DFT results

Calculations on interfacial germanium impurity on silicon lattice sites, Er3Si5(0001) on Si(111) (1.3×10¹⁴ per cm²) with HSE06 (remark: a coarse k-mesh; an idealized interface; the same calculation in r2SCAN failed its lab check) yield a shift of the electron barrier (doped less clean) of -0.01 eV.
Calculations on W-for-Ni substitution at the NiSi/Si interface, NiSi(100) ∥ Si(111) (1.3×10¹⁴ per cm²) with HSE06 (remark: an idealized interface; the same calculation in r2SCAN failed its lab check) yield a shift of the electron barrier (doped less clean) of -0.02 eV.
Calculations on Pt(001)/GaN(0001) interface with C on the N site (1.42×10¹⁴ per cm²) with HSE06 (remark: a coarse k-mesh; an idealized interface; the same calculation in r2SCAN failed its lab check on Si and Ge) yield a shift of the electron barrier (doped less clean) of -0.03 eV.
Calculations on P substituting for Ge or Si at the C49-TiSi2(010)/Si0.5Ge0.5(001) interface (1.62×10¹⁴ per cm²) with r²SCAN (remark: an idealized interface; this method failed its lab check) yield a shift of the electron barrier (doped less clean) of 0.07 eV.
Calculations on B in place of Ge at the interface of Al(001) on Ge(001) (1.55×10¹⁴ per cm²) with r²SCAN (remark: the Fermi level reaches a band edge; an idealized interface; this method failed its lab check) yield a shift of the electron barrier (doped less clean) of 0.20 eV.
With HSE06, we obtain for C dopant on the interfacial As site of the TiN(001)/In0.5Ga0.5As(001) contact (1.44×10¹⁴ per cm²) (remark: the Fermi level reaches a band edge; a coarse k-mesh; an idealized interface; the same calculation in r2SCAN failed its lab check on Si and Ge) a shift of the electron barrier (doped less clean) of 0.84 eV.
Calculations on oxygen interstitial at the interface between CoSi2(001) and Si(001), sevenfold structure (1.69×10¹⁴ per cm²) with r²SCAN (remark: another sort of site lies lower; a lone dopant may differ; an idealized interface; this method failed its lab check) yield a shift of the electron barrier (doped less clean) of 0.03 eV.